1. Al-doped (112̄2)[11̄00] symmetric tilt grain boundary in hcp Ru, solute coverage 1.06 atoms/nm²: RPBE (remark: the same calculation in r2SCAN missed its lab check) energy change on moving the solute from its most stable bulk Ru site to the most stable segregation site (negative if bound) -0.29 eV